According to HSE06, K2BaCdBr6 (space group R3) has a calculated energy band gap of 4.80 eV.
According to GW (G0W0 from r2SCAN), GeAs2O7 (space group P-1) has a calculated energy band gap of 5.87 eV.